DFT results

Within r²SCAN+rVV10, the (1 5 1) Ba2InN surface in #63 is found to have a surface energy of 0.5 J/m2.
The (110) surface of Heusler Co2ZrSn in Fm-3m was studied in PBE, where its surface energy equals 1.6 J/m2.
the (0 0 1) KPtAl surface in #129 was studied in r²SCAN+rVV10, where its surface energy equals 0.2 J/m2.
Within r²SCAN, the (0 0 1) Pt2IrGa surface in #129 is found to have a surface energy of 1.3 J/m2.
the (3 3 1) Ca2IrIn surface in #225 was studied in PBE, where its surface energy equals 0.5 J/m2.
The (100) surface of LiPt in Pm-3m was studied in PBE, where its surface energy equals 1.3 J/m2.
Within r²SCAN+rVV10, the (0 0 1) Cs2Cu4O3 surface in #12 is found to have a surface energy of 0.2 J/m2.
Within r²SCAN, the (01-12) surface of Mg3Ti2O5 in R-3m is found to have a surface energy of 1.6 J/m2.
the (1 0 -1) YSiCl5 surface in #12 was studied in r²SCAN+D4, where its surface energy equals 0.1 J/m2.
the (1 1 0) Pt3PbH surface in #221 (alt. termination) was studied in r²SCAN+rVV10 (remark: perhaps lowered by a distortion), where its surface energy equals 0.6 J/m2.
The (01-12) surface of NiCuSb2 in P-3m1 (no spin) was studied in PBE, where its surface energy equals 0.7 J/m2.
the (1 1 0) CsPt4Al4 surface in #87 was studied in r²SCAN, where its surface energy equals 0.5 J/m2.
the (1 1 0) MoGa4 surface in #229 was studied in r²SCAN, where its surface energy equals 1.3 J/m2.
Within r²SCAN, the (0001) Pt2Si3 surface in #194 is found to have a surface energy of 1.3 J/m2.
Within r²SCAN+rVV10, the (10-12) surface of LaAuSn in P63mc is found to have a surface energy of 1.1 J/m2.
Within r²SCAN+rVV10, the (0 0 1) Pb2CdO2I2 surface in #12 is found to have a surface energy of 0.2 J/m2.